DFT-r2SCAN gives tetragonal Ba5Bi2O2 in P4/mmm a hole mass (harmonic mean over directions) of 0.214 m_e.
DFT (LDA) predicts that Y2Tl2Te3S in Cm has a hole mass (harmonic mean over directions) of 0.383 m_e.
TASK predicts that InPOS3 in P1 (remark: doubtful) has a hole mass (harmonic mean over directions) of 1.477 m_e.
r²SCAN+D4 gives tetragonal BeCd4S5 in I-4 a hole mass (harmonic mean over directions) of 0.419 m_e.
r²SCAN-L predicts that orthorhombic ordered Mg0.25Cd0.5Zn0.25Te in Pmm2 has a hole mass (harmonic mean over directions) of 0.292 m_e.
DFT-PBEsol predicts that Cd4Zn2S3Se3 in P3m1 has a hole mass (harmonic mean over directions) of 0.293 m_e, a shear modulus (Hill average) of 18.83 GPa, a Young's modulus (Hill average) of 51.07 GPa, an elastic constant C11 of 82.39 GPa and an elastic constant C12 of 46.79 GPa.
r²SCAN+SOC predicts that Ag2Pb2Se3 in C2/m (remark: doubtful: the gap is so narrow that the bands may be inverted) has a hole mass (harmonic mean over directions) of 0.380 m_e.
optB88-vdW predicts that cubic Ba2RuH6 in Fm-3m has a hole mass (harmonic mean over directions) of 5.234 m_e.
DFT-r2SCAN predicts that SrYNO in P4/mmm has a hole mass (harmonic mean over directions) of 0.369 m_e.
PBEsol+D3 predicts that orthorhombic BaSI in Immm has a hole mass (harmonic mean over directions) of 3.014 m_e.
mBEEF gives monoclinic ordered Mg0.5Zn0.5BeSe1.5S0.5 in Cm a hole mass (harmonic mean over directions) of 0.482 m_e and an energy of mixing from MgBe2ZnSe4 and MgBe2ZnS4 in the P-42m structure of 8.250 meV/atom.
r²SCAN+rVV10+SOC predicts that trigonal SrCaNCl in P-3m1 (remark: doubtful) has a hole mass (harmonic mean over directions) of 4.452 m_e.
optB88-vdW gives MgHg2ZnS4 in R3m a hole mass (harmonic mean over directions) of 0.203 m_e.
DFT-PBEsol gives B2CSe in I-42d a hole mass (harmonic mean over directions) of 0.347 m_e, a shear modulus (Hill average) of 183.3 GPa, a Young's modulus (Hill average) of 421.1 GPa, an elastic constant C11 of 403.1 GPa and an elastic constant C12 of 73.70 GPa.
DFT-PBEsol predicts that tetragonal Rb2CaMgAs2 in P-4m2 (remark: doubtful) has a hole mass (harmonic mean over directions) of 1.737 m_e.
HSEsol gives monoclinic Al2Ga3P3Se3 in Pm a hole mass (harmonic mean over directions) of 0.653 m_e, a shear modulus (Hill average) of 35.74 GPa, a Young's modulus (Hill average) of 89.85 GPa, a highest zone-centre vibration of the computed cell of 455.8 cm⁻¹, an energy of mixing from Ga5P3Se3 and Al5P3Se3 in the Pmm2 structure of -3.626 meV/atom and a Poisson's ratio (Hill average) of 0.257.
DFT-r2SCAN gives cubic TaMnIrAl in F-43m (remark: doubtful: the gap is so narrow that the bands may be inverted) a hole mass (harmonic mean over directions) of 0.511 m_e.
DFT-r2SCAN predicts that AgGaSe2O8 in C2/m (remark: doubtful) has a hole mass (harmonic mean over directions) of 4.356 m_e.
DFT-PBEsol predicts that half-Heusler HfRhBi has a hole mass (harmonic mean over directions) of 0.211 m_e, a shear modulus (Hill average) of 55.86 GPa, a Young's modulus (Hill average) of 148.1 GPa, an elastic constant C11 of 217.6 GPa and an elastic constant C12 of 103.2 GPa.
HISS predicts that orthorhombic Cu2CdSnTe2S2 in Fmm2 has a hole mass (harmonic mean over directions) of 0.309 m_e and an energy of mixing from Cu2CdSnTe4 and Cu2CdSnS4 in the I-42m structure of 49.98 meV/atom.
SCAN predicts that GaAl4As5 in I-4m2 has a hole mass (harmonic mean over directions) of 0.231 m_e.
optB88-vdW+U gives rhombohedral CoIr3Sb4TeSe3 in R3 a hole mass (harmonic mean over directions) of 0.394 m_e.
PBEsol+D3(BJ) predicts that orthorhombic Na3SrCa2AsSb2 in Amm2 has a hole mass (harmonic mean over directions) of 0.249 m_e and an energy of mixing from Na3Sr3AsSb2 and Na3Ca3AsSb2 in the P-62m structure of 1.046 meV/atom.
DFT-r2SCAN predicts that SrCa3S4 in P4/mmm has a hole mass (harmonic mean over directions) of 0.534 m_e.
DFT-PBEsol gives cubic NaCaP in F-43m (remark: doubtful) a hole mass (harmonic mean over directions) of 3.340 m_e.
MS0 gives KInCl3 in R3 a hole mass (harmonic mean over directions) of 1.403 m_e.
HISS gives SbGa2Al3As6 in P3m1 (remark: doubtful: the gap is so narrow that the bands may be inverted) a hole mass (harmonic mean over directions) of 0.592 m_e.
r²SCAN+D3(BJ) gives monoclinic ScBrI2 in C2/m (remark: doubtful) a hole mass (harmonic mean over directions) of 0.733 m_e.
DFT-r2SCAN gives monoclinic SrSnTe2 in Cm a hole mass (harmonic mean over directions) of 0.199 m_e.
DFT-HSE06 gives Mn2As3P5 in P1 a hole mass (harmonic mean over directions) of 1.352 m_e and an energy of mixing from MnP4 and MnAs4 in the P-1 structure of 58.80 meV/atom.
DFT-PBEsol predicts that orthorhombic Li2Pd3O4 in Immm has a hole mass (harmonic mean over directions) of 0.607 m_e and a highest zone-centre vibration of the computed cell of 586.8 cm⁻¹.
DFT-r2SCAN predicts that monoclinic CsInZrF6 in C2 (remark: doubtful: it relaxed to a cell whose proportions differ from the given one's by over 8%) has a hole mass (harmonic mean over directions) of 4.962 m_e.